Cu2TeSe3 in Cc by r2SCAN => lattice parameter a 6.773 Å, cell parameter along the b axis 11.56 Å, c lattice constant 7.582 Å, density ρ 5.832 g/cc, mean nearest-neighbour distance 2.425 Å, lattice parameter β (conventional cell) 109.4 °